Computed values

PET-OMat-S (machine-learned potential) gives Ba2NiCuAs2 (P-6m2) a bulk modulus of 55 GPa.
PET-MAD-S 1.6 (machine-learned potential) gives ZnPbP2 (P-4m2) a mean atomic volume of 24 Å³/atom.